{"formula": "methylated a-SiO2 (SiOCH model) with 2.8 Si-CH3 and 1.4 OH per nm²", "case": "reaction CCTBA → Co2(CO)5(C6H10)* + CO (CCTBA = dicobalt hexacarbonyl tert-butylacetylene), 1.45 nm² cell", "xc": "r²SCAN+rVV10", "remark": "this method missed its lab check on barriers; from a constrained structure, not a true saddle; one patch of a glass that a learned potential made; the slab may have a lower form", "reaction barrier from the adsorbed state [eV]": 1.60, "transition-state level, with the zero of energy at the separated reactants [eV]": 0.84}
{"formula": "clean W(110)", "case": "WF6 adsorbed on a full inhibitor layer of aniline (bound by aniline → C6H6N* + ½ H2; 2.7 per nm²), 1.48 nm² cell", "xc": "transition-state theory on optB88-vdW//r²SCAN+rVV10", "remark": "not checked against measurements; the adsorbed precursor is ionized, so this holds only at about one per cell; with estimated vibrations", "activation energy for molecular desorption from the Arrhenius equation at 400 °C [eV]": 1.06, "base-10 logarithm of the rate constant for desorption of the intact molecule in s⁻¹ at 250 °C": 5.2, "base-10 logarithm of the rate constant for desorption of the intact molecule in s⁻¹ at 400 °C": 7.5, "base-10 logarithm of the rate constant for desorption of the intact molecule in s⁻¹ at 550 °C": 9.0}
{"formula": "clean Cu(111)", "case": "reaction Hf(OiPr)4 → C12H27HfO4* + H* (by C-H scission; Hf(OiPr)4 = tetraisopropoxohafnium) at a full inhibitor layer of aniline (bound by aniline → C6H6N* + ½ H2; 5.4 per nm²), 1.48 nm² cell, gas at 10 Pa", "xc": "transition-state theory on rev-vdW-DF2//r²SCAN+rVV10", "remark": "not checked against measurements; a higher saddle may lie on the way; a surface atom is drawn up, over an unknown barrier; an unconfirmed saddle; the inhibitors move aside, over an unknown barrier; with estimated vibrations", "log10 of the forward rate constant from the adsorbed state (s⁻¹) at 250 °C": -10.0, "log10 of the reverse rate constant in s⁻¹ at 250 °C": 9.2, "log10 of the reaction probability at 250 °C": -23.9}
{"formula": "bare (100) face of TiN", "case": "reaction CCTBA → Co2(CO)5(C6H10)* + CO* (CCTBA = dicobalt hexacarbonyl tert-butylacetylene) at a full inhibitor layer of butanethiol (bound by BuSH → C4H9S* + ½ H2; 5.6 per nm²), less one molecule per cell,, 1.78 nm² cell, gas at 10 Pa", "xc": "transition-state theory on optB88-vdW//r²SCAN+rVV10", "remark": "not checked against measurements; from a constrained structure, not a true saddle; its electronic state is in doubt; the final products' energy is unknown; the reference layer relaxed to a lower form; with estimated vibrations", "log10 of the net turnover frequency in s⁻¹ at 150 °C, neglecting competing reactions": -51.9, "log10 of the net turnover frequency in s⁻¹ at 250 °C, neglecting competing reactions": -42.4, "log10 of the net turnover frequency in s⁻¹ at 350 °C, neglecting competing reactions": -35.9}
{"formula": "clean Ru(0001)", "case": "reaction Ru(tmm)(CO)3 → Ru(tmm)(CO)2* + CO* (Ru(tmm)(CO)3 = tricarbonyl(trimethylenemethane)ruthenium) at a full inhibitor layer of 1,2-ethanedithiol (bound by ethanedithiol → C2H5S2* + ½ H2; 3.2 per nm²), less one molecule per cell,, 1.57 nm² cell", "xc": "optB88-vdW//r²SCAN+rVV10", "remark": "not checked against measurements; an unconfirmed saddle; other bonds change too", "transition-state level, with the zero of energy at the separated reactants [eV]": -1.19, "reaction barrier from the adsorbed state [eV]": 1.23, "shift of the transition-state energy by the inhibitor, inhibited less uninhibited surface, each at its best site [eV]": 1.96}
{"formula": "amorphous HfO2 film surface with an areal OH density of 6.7/nm²", "case": "reaction Hf(NO3)4 → Hf(NO3)3* + NO3* at a full inhibitor layer of acetic acid (bound by AcOH + OH* → C2H3O2* + H2O; 6.7 per nm²), 1.19 nm² cell, gas at 10 Pa", "xc": "transition-state theory on ωB97M-V//r²SCAN+rVV10", "remark": "not checked against measurements; a higher saddle may lie on the way; a surface atom is drawn up, over an unknown barrier; no saddle was found; one patch of a glass that a learned potential made; the product can fall back, so it assumes a further step that takes 1 s; the products lie above the transition state; with estimated vibrations", "log10 of the net turnover frequency in s⁻¹ at 150 °C, neglecting competing reactions": -26.7, "log10 of the net turnover frequency in s⁻¹ at 250 °C, neglecting competing reactions": -21.7, "log10 of the net turnover frequency in s⁻¹ at 350 °C, neglecting competing reactions": -20.1}
{"formula": "Si(100)-(2×1) surface with one OH and one H per dimer and all OH groups aligned on one side of the row", "case": "tricarbonyl(trimethylenemethane)ruthenium adsorbed on a full inhibitor layer of (dimethylamino)trimethylsilane (bound by SiMe3(NMe2) + H* → SiC3H9* + C2H7N; 3.4 per nm²), less one molecule per cell,, 1.18 nm² cell", "xc": "optB88-vdW//r²SCAN+rVV10", "remark": "not checked against measurements", "ΔE_ads for the molecularly adsorbed state (negative = stable) [eV]": -0.97}
{"formula": "amorphous Al2O3 film surface with an areal OH density of 7.2/nm²", "case": "reaction O-[C3H9Si]* + InMe3 → O-InMe2* + [C3H9Si]Me (InMe3 = trimethylindium) at a full inhibitor layer of (dimethylamino)trimethylsilane (bound by SiMe3(NMe2) + H* → SiC3H9* + C2H7N; 2.7 per nm²), 1.11 nm² cell", "xc": "ωB97M-V//r²SCAN+rVV10", "remark": "not checked against measurements; one patch of a glass that a learned potential made; the slab has a lower form", "transition-state level, with the zero of energy at the separated reactants [eV]": 1.01, "reaction barrier from the adsorbed state [eV]": 1.72, "final-state energy with products adsorbed, relative to reactants at infinite separation [eV]": -0.20, "reaction energy between isolated reactants and isolated products [eV]": 0.45}